compound & symmetry & system & method & remark & result & observed \\
\hline
tetragonal Li12Ca2La2Te3 & P4/nmm & - & r²SCAN & - & heat of formation -0.57 eV/atom & - \\
monoclinic In2Ga2SnTe4 & C2 & - & r²SCAN+rVV10 & - & ρ 5.55 g/cm3; E_hull (compound itself excluded from the hull) 38 meV atom⁻¹; atomization energy per atom 3.10 eV/atom & - \\
hexagonal Ca2Th3BAs3 & P6_3/mcm & - & r²SCAN & - & ρ 7.65 g/cm3; atomization energy per atom 5.13 eV/atom; DOS at E_F 0.776 per eV per atom & - \\
cubic Sr3MgO & Pm-3m & - & r²SCAN+rVV10 & - & heat of formation -1.18 eV/atom & - \\
tetragonal HgZn2Be7Te10 & P-4m2 & (001) slab & r²SCAN+rVV10 & - & surface energy γ 0.50 J m-2 & - \\
rhombohedral Mg2Al2B6O & R-3m & (01-18) slab & r²SCAN & - & surface energy γ 2.03 J m-2 & - \\
orthorhombic aluminum antimonate (AlSbO4) & Cmmm & (010) slab & r²SCAN & - & ionisation energy 8.06 eV & - \\
trigonal TmYO2BrCl & P3m1 & - & HSE & 4f levels left out & calculated lowest direct bandgap 5.35 eV & - \\
Cd2NiO4 & P4122 & temperature: 600, bands: hse06, carriers: holes, doping: 19 & perturbation theory (r²SCAN+U) & - & high-frequency dielectric constant used as input to AMSET 8.1 & - \\
monoclinic tricalcium tungstate (Ca3WO6) & P2_1/c & wavelength: 193, thickness: 2000, diameter: 50, bias: 3, gap: HSE06, bands: semilocal & a photodiode's simulation (drift-diffusion, with HSE06's gap and AMSET on r²SCAN's bands) & - & photodiode cut-off frequency 0.89 GHz; QE at 193 nm 100 %; efficiency-bandwidth product 0.89 GHz; photodiode saturation current density 141.7 A/cm² & - \\
trigonal InGeAsS & P3m1 & - & r²SCAN+rVV10 & - & heat of formation -0.34 eV/atom & - \\
tetragonal CuAu2TaTe4 & P-42m & temperature: 600, bands: hse06, carriers: holes, doping: 19 & strained cells' stresses (r²SCAN) & - & P-wave modulus (AMSET input) 57 GPa & - \\
BaAcScZrO6 & C2/m & - & LDA & - & heat of formation -3.75 eV/atom & - \\
monoclinic Be2B2O5 & Cc & temperature: 300 & Boltzmann equation in PET-MAD, on a structure that the potential relaxed and DFT didn't & - & Tr(κ_L)/3 at 300 K (BTE, ML interatomic potential) 80.86 W m-1 K-1; phonon thermal conductivity in the direction of highest conductivity at 300 K from Boltzmann transport calculations with an ML potential 95.50 W m-1 K-1; κ_L along the lowest-κ direction at 300 K (MLIP, BTE) 70.94 W m-1 K-1; anisotropy factor κ_lat(max)/κ_lat(min) at T = 300 K from the BTE with MLIP force constants 1.35; MLIP-BTE average κ_lat at 300 K with no isotope scattering 82.34 W m-1 K-1; mean frequency-normalised phonon linewidth at 300 K from MLIP-based Boltzmann transport 0.27 % & - \\
monoclinic PtGa2O5 & C2/m & temperature: 300 & Boltzmann equation in PET-MAD, on a structure that the potential relaxed and DFT didn't & - & relative weight of the Wigner coherence term in κ_lat at 300 K (BTE with an ML interatomic potential) 1.71 %; proportion of heat-carrying phonon scattering due to 4-phonon interactions at 300 K (Peierls-Boltzmann equation, machine-learning force field) 6.2 %; phonon mean-free-path at a normalised accumulated thermal conductivity of 0.5 at 300 K (Peierls–Boltzmann equation, ML interatomic potential) 51.4 nm; lattice thermal conductivity along the a axis at 300 K from the Boltzmann transport equation with a machine learning interatomic potential 5.97 W m-1 K-1; MLIP-based phonon thermal conductivity in the b direction at 300 K from Boltzmann transport theory 28.57 W m-1 K-1; c-axis κ_lat at 300 K from Boltzmann transport with a machine-learned force field 10.05 W m-1 K-1 & - \\
TiMo3N4 & Fmm2 & - & Meep, on r²SCAN & - & wire-grid polarizer extinction ratio at 365 nm 65.0 dB; pass-axis transmittance of the wire grid at 365 nm 58 % & - \\
Cu2NiO2 & C2/c & - & r²SCAN+U & - & ρ 5.77 g/cm3; E_hull (compound itself excluded from the hull) 168 meV atom⁻¹ & - \\
rhombohedral SiB4CP4 & R3m & - & r²SCAN & - & volume 11.5 Å3/atom & - \\
tetragonal LaZnPO & P4/nmm & - & HSE & - & calculated E_g 1.41 eV & band gap 1.5 eV (approximate) \\
La4Mg2N4S & P-3m1 & - & r²SCAN+rVV10 & - & heat of formation -1.48 eV/atom & - \\
hexagonal scandium oxysulfide (Sc2O2S) & P6_3/mmc & - & r²SCAN & - & ion-clamped dielectric constant (r²SCAN) 5.81 & - \\
MnGa2O4 & Fd-3m & temperature: 300, grain: 50 & Boltzmann equation in PET-OMat, on a structure that the potential relaxed and DFT didn't & - & Tr(κ_L)/3 at 300 K (BTE, ML interatomic potential) 12.23 W m-1 K-1; phonon thermal conductivity in the direction of highest conductivity at 300 K from Boltzmann transport calculations with an ML potential 12.23 W m-1 K-1; κ_L along the lowest-κ direction at 300 K (MLIP, BTE) 12.23 W m-1 K-1; anisotropy factor κ_lat(max)/κ_lat(min) at T = 300 K from the BTE with MLIP force constants 1.00; MLIP-BTE average κ_lat at 300 K with no isotope scattering 12.28 W m-1 K-1; mean frequency-normalised phonon linewidth at 300 K from MLIP-based Boltzmann transport 2.14 % & - \\
trigonal Ge3Te2Se & P3m1 & (01-13) slab & r²SCAN+rVV10 & - & surface energy γ 0.38 J m-2 & - \\
Nd2LuGa5O12 & I41/acd & start: r²SCAN & GW (G0W0 from r²SCAN) & 4f levels left out & calculated E_g 5.65 eV & - \\
orthorhombic cesium metavanadate (CsVO3) & Pbcm & - & r²SCAN & - & ρ 3.97 g/cm3; E_hull (compound itself excluded from the hull) -24 meV atom⁻¹; atomization energy per atom 5.33 eV/atom & - \\
YGaAl & P63/mmc & (11-28) surface & GGA-PBEsol & - & workfunction 3.63 eV & - \\
orthorhombic Mg3TiSn2N6 & Pmc2_1 & - & r²SCAN & - & shear modulus 65 GPa; Young's modulus (Y) 170 GPa & - \\
rhombohedral Pb3Sb4O9 & R3c & (11-20) slab & r²SCAN & - & surface energy γ 0.40 J m-2 & - \\
rhombohedral BaSr3In5Ga3Ge15 & R3 & temperature: 300 & r²SCAN & - & largest eigenvalue of κ_lat (r2SCAN, phonon BTE, T = 300 K) 0.45 W m-1 K-1; directionally averaged lattice thermal conductivity κ_l at 300 K for a monoisotopic composition (Peierls–Boltzmann equation, r2SCAN) 0.41 W m-1 K-1; r2SCAN BTE 4ph share of heat-carrying phonon scattering at T = 300 K 12.9 %; cutoff MFP giving half of the total lattice thermal conductivity at 300 K by the BTE with the r2SCAN meta-GGA 5.5 nm; aa component of the lattice thermal conductivity tensor at 300 K (BTE with r2SCAN force constants) 0.39 W m-1 K-1; lattice thermal conductivity along the b axis at 300 K (BTE, r2SCAN) 0.39 W m-1 K-1 & - \\
monoclinic Li2ThS3 & C2/m & - & time-dependent r²SCAN & - & energy of the dominant peak in the electron energy-loss spectrum from time-dependent DFT 17.6 eV & - \\
CsCu2Se2 & I4/mmm & - & r²SCAN & - & variation of reflectance R with polarisation at 555 nm 10 points & - \\
orthorhombic LiAl3V2S8 & Imm2 & - & r²SCAN & - & ρ 2.94 g/cm3; E_hull (compound itself excluded from the hull) 35 meV atom⁻¹; atomization energy per atom 4.50 eV/atom & - \\